Computed values

| Formula | Symmetry | System | Method | Calculated minimum direct band gap [eV] | lab value |
|---|---|---|---|---|---|
| zinc-blende GaN | F-43m | - | PBEsol | 1.727 | band gap 3.3 eV (zincblende, 0 K) |
| inverse spinel MgGa2O4 | No. 74 | - | HSE06@PBE | 4.068 | - |
| IrSb3 | Im-3 | -0.8% uniaxial strain along [111] | HSE06 | 0.702 | - |
| AlYO3 | P3m1 | at 6 GPa | PBEsol | 3.393 | - |
| Ge3Si3N8 | R3 | +0.75% biaxial strain in the (0001) plane | PBE0@PBE | 4.958 | - |
| CdPbSSe | No. 160 | +2% equibiaxial strain in (10-10), other strain components zero | rev-vdW-DF2 | 0.787 | - |
| Mg2Zn3O5 | No. 160 | - | r2SCAN | 1.779 | Zn0.6Mg0.4O (alloy, wurtzite, P63mc): optical gap 4.35 eV (film, 298 K, approximate, excitonic absorption edge, barrier layers, optical transmittance) |
| CuAu-ordered Ga2AsP | - | - | PBEsol | 0.773 | GaP0.5As0.5 (alloy, F-43m): smallest direct gap 2.04 eV (polycrystal, 1e+17 carriers per cm³, 300 K, electroreflectance) |
| ZnGe2ZrO5 | No. 156 | - | rev-vdW-DF2 | 0.332 | - |
| HgB2TiO6 | R-3 | +0.75% biaxial strain in the (0001) plane | SCAN | 2.851 | - |
| PbMgS2 | No. 160 | P = 4 GPa | HSE06@PBE | 2.204 | - |
| WMoS3Se | Cm | - | PBE | 1.616 | - |